When the scandium tin silicide Sc$_{3}$Sn$_{4}$Si in #174 is calculated with PBEsol (remark: doubtful: the cell and its end members may not have kept one structure), the mixing enthalpy with respect to P$\bar{6}$2m Sc$_{3}$Si$_{5}$ and P$\bar{6}$2m Sc$_{3}$Sn$_{5}$ is 26.79 meV/atom.